Computed values

r²SCAN run on Cu3Sn (P63/mmc), (0001) surface, 4.3 Å film finished: mean distance to the nearest neighbour = 2.586 Å, distance between the film's outermost nuclei = 2.484 Å, shortest distance between two atoms = 2.524 Å
PET-OMAD-S (machine-learned potential) run on PtPdTe4 (P21/c), (001) surface, 9.9 Å film finished: surface energy = 0.33 J/m²